Calculated properties

zirconium disilicide [Fddd, no. 70] by DFT-PBEsol => electronic density of states near the Fermi level (within about 0.2 eV) 0.329 states/eV per atom, Drude plasma energy ħω_p averaged over directions 5.399 eV, ⟨ρλ⟩ (orientational average) 12.89 10⁻¹⁶ Ω m²